DFT results

We ran DFT-PBEsol on the PbCl2-type SrF2(010) surface (7.5 Å thick layer) and found that its mean distance to the nearest neighbour is 2.385 Å, its distance between the film's outermost nuclei is 6.289 Å and its shortest distance between two atoms is 2.351 Å.